Simulation summary

excess Sb atom dissolved in methylated organosilicate (SiCOH), one –CH3 per Si, charge state +2, averaged over the lowest-energy site in each cell / r2SCAN meta-GGA (remark: the glass is a bond-switching model) / Bader charge on the Sb atom 1.23 e / total magnetisation 1 Bohr magnetons
Sb at an Ta site in a-Ta2N, mean of the per-site values / r2SCAN meta-GGA (remark: a learned potential made the glass) / Bader charge on the Sb atom -0.43 e / Bader volume of Sb 22.0 Å³ / magnetic moment of Sb 0.0 Bohr magnetons / nearest-neighbor distance of Sb 2.56 angstrom
bare Cu(111), Sb atom (bonded to 3 Cu of the surface) of reacted SbCl3 (split into Sb (on Cu) and 3 × Cl (on Cu)), coverage 1.14 per nm² / r2SCAN on r2SCAN+rVV10 geometries (remark: other products may be lower) / Q_Bader of Sb (ground state) 0.12 e / QTAIM charge of Sb in the presence of the core hole, including the hole's charge -0.16 e / Bader electron gain ΔN of the adsorbate in response to core ionization (overestimates the transferred charge) 1.28
single Sb atom on freestanding 1H-phase TaS2 monolayer with two S vacancies on opposite faces at nearest sites, at the relaxed adatom position / rev-vdW-DF2 / Bader charge on the Sb atom 0.12 e / Hirshfeld magnetic moment of Sb 0.00 Bohr magnetons / total magnetisation 0 Bohr magnetons / shortest Sb-Ta distance 2.96 angstrom
one Sb atom on free-standing graphene with a divacancy whose 4 rim atoms each carry one H, where it lands / r2SCAN+rVV10 / Bader charge on the Sb atom 0.39 e / Hirshfeld magnetic moment of Sb 0.98 Bohr magnetons / total magnetisation 1 Bohr magnetons / shortest Sb-C distance 2.29 angstrom
Ru in Fm-3m, Sb on Ru's site at the coherent twin boundary on (111) / r2SCAN meta-GGA / Bader charge of Sb at the site nearest the fault plane 0.40 e / nearest-neighbour distance of Sb at the site closest to the fault plane 2.719 angstrom / QTAIM charge of Sb at a site remote from the fault 0.34 e / nearest-neighbor distance of Sb far from the fault 2.761 angstrom / ΔV_rel at a site remote from the fault plane 6.5 Å³
interstitial Sb impurity in carbon-doped silicon oxide (SiCOH) with 2 CH3 per 3 Si, charge state +2, averaged over the lowest-energy site in each cell / r2SCAN meta-GGA (remark: the glass is a bond-switching model) / Bader charge on the Sb atom 1.37 e / total magnetisation 1 Bohr magnetons
GaN in P63mc, Sb on N's site at the extrinsic stacking fault on (0001), charge state 0 / r2SCAN meta-GGA / Bader charge of Sb at the site nearest the fault plane -0.67 e / nearest-neighbour distance of Sb at the site closest to the fault plane 2.364 angstrom / QTAIM charge of Sb at a site remote from the fault -0.71 e / nearest-neighbor distance of Sb far from the fault 2.37 angstrom / ΔV_rel at a site remote from the fault plane 24.5 Å³
single Sb atom inserted into an amorphous SiN:H network with 20 at.% H, q = 0, mean over supercells / r2SCAN meta-GGA (remark: the glass is a bond-switching model) / atoms-in-molecules charge of Sb at the migration TS 0.61 e / total magnetisation at the diffusion saddle point 1 Bohr magnetons / first-neighbor distance of Sb at the saddle point for migration 2.17 angstrom / strain energy of the amorphous host at the migration saddle point 4.34 eV